formula, symmetry, theory, remark, formation energy [eV per atom]
In6ZnGeN8, P-42m, PBEsol, -, -0.01
ordered In0.75Al0.25Sb0.25P0.75, Pm, r2SCAN, -, -0.34
Li2AgSbS4, I-42m, HSE06, doubtful: it includes the strain energy of another functional's geometry, -0.69
ordered Ga0.2Al0.8As0.8P0.2, I-4m2, PET-OMat-S (machine-learned potential), -, -0.48
ZrAgIn2, P4/mmm, PBEsol, -, -0.31
NiRhCo8, P4/m, BEEF-vdW, -, 0.02
ordered Zn0.75Hg0.25Sn2, Pm-3m, r²SCAN+SOC, -, 0.17
Hg2AgAlTe4, I-42m, LDA, -, -0.19
Ti2Sn, I4/mmm, RPA@PBEsol, doubtful: it includes the strain energy of another functional's geometry, -0.39
LaRhTe, F-43m, RPA@r²SCAN, -, -1.17
LiBa2RuO6, Fm-3m, SOGGA, -, -1.99
VNbO5, P4/nmm, r2SCAN, doubtful: it includes the strain energy of another functional's geometry, -2.56
YBO2Se, Cmc21, SevenNet-l3i5 (machine-learned potential), -, -2.49
MnAu2Ga, Fm-3m, PBEsol, -, -0.08
BaPbI, R-3m, r²SCAN+rVV10, -, -1.44
Ge3C, C2/m, HSE06, doubtful: it includes the strain energy of another functional's geometry, 0.44